Simulation summary

Pb2SeTe (P4/mmm) / PET-OMat-S (machine-learned potential) / formation energy -0.46 eV/atom